Computed values

HSE06 predicts that CuMgInTe3 [I-42d] has a calculated minimum direct energy gap of 1.50 eV and a calculated fundamental gap including spin–orbit effects of 1.26 eV.
r²SCAN gives CuZr4Ge [I422] a surface energy for the energetically favored orientation and termination of 1.79 J/m^2.
r²SCAN predicts that orthorhombic calcium manganite has an elongation of the Wulff polyhedron of 1, a weighted surface energy of the Wulff shape of 1.36 J/m^2 and an energy of formation for a particle 5 nanometres in size of -2.509 eV per atom.
r²SCAN predicts that AgAu8 [I4/mmm] has a formation enthalpy of -0.03 eV per atom.
PBEsol predicts that Pt3Sn2Sb4 [Pm] has a calculated band gap of 0.00 eV.
r²SCAN predicts that the (0001) surface of PdAu6 [R-3m] has a WF of 4.87 eV.
r²SCAN gives the (021) surface of Sn2RuLa [Cmcm] a WF of 3.45 eV.
r²SCAN gives Sn2PdNa6 [R-3m] an average volume per atom of 27.5 Å³/atom.
r²SCAN+U predicts that ScCu28La3O48 [R3] has a D_calc of 6.49 g/cm3 and a ΔE vs. competing phases of 102 meV per atom.
r²SCAN predicts that the (010) surface of orthorhombic lithium copper vanadate has a molecular H2 adsorption energy (DFT, r2SCAN) of -0.12 eV.
r²SCAN predicts that the (210) surface of NiNbSi [Pnma] has a molecular NH3 adsorption energy (DFT, r2SCAN) of -1.34 eV.
r²SCAN gives Ru2Mn2Cu3CaO12 [Pn-3] a shear elastic modulus of 108 GPa and a modulus of elasticity of 277 GPa.
r²SCAN predicts that CdCu6O8 [Fm-3m] has an average volume per atom of 12.8 Å³/atom.
r²SCAN predicts that the (22-1) surface of RuSn7Ba24O40 [C2] has a γ_surf of 0.62 J/m^2.
HSE06 predicts that Zn2Ti4N [Fd-3m] has a calculated band gap of 0.00 eV.
r²SCAN+rVV10 gives a neutral vacancy on the Te sublattice in InZnAgTe3 [Cm] a change in total cell magnetization due to one vacancy of 0.00 Bohr magnetons.
r²SCAN predicts that the (001) surface of Ag2SiSe3 [P2_1/c] has an IP of 5.45 eV.
r²SCAN gives the (10-14) surface of K2N3Br [R-3m] a γ_surf of 0.11 J/m^2.
r²SCAN+rVV10 predicts that Nb3Te4Se2 [C2/m] has a formation enthalpy of -0.69 eV per atom.
In the lab, Y2(SO4)3 (phase not stated) shows a formation enthalpy of -3952 kJ/mol (298 K). r²SCAN predicts that yttrium sulfate [R-3c] has a formation enthalpy of -2.32 eV per atom.
r²SCAN predicts that cubic barium zirconate has a single-particle level of the hole polaron measured from the VBM of 1.35 eV and a self-trapping energy E_ST of a hole of 0.35 eV.
r²SCAN gives Be36SiC35N72 [I-42m] a net spin moment of 0.00 μB per atom.
r²SCAN+U predicts that Ba2V2O7 [P-1] has a net spin moment of 0.00 μB per atom.
HSE06 gives W2SmTlO8 [C2/c] a D_calc of 8.52 g/cm3 and a ΔE vs. competing phases of -23 meV per atom.